First-principles data

Si2CN4 (Aea2, no. 41), Sr replacing C by r2SCAN meta-GGA (remark: this charge state isn't settled) → nearest-neighbour distance dNN of Sr (neighbour: C), charge +4 2.63 angstrom, distance of the Sr atom from the lattice site, charge +4 3.07 angstrom, nearest-neighbour distance dNN of Sr (neighbour: C), charge +3 2.65 angstrom, distance of the Sr atom from the lattice site, charge +3 2.57 angstrom, nearest-neighbour distance dNN of Sr (neighbour: N), charge +2 2.54 angstrom, distance of the Sr atom from the lattice site, charge +2 2.41 angstrom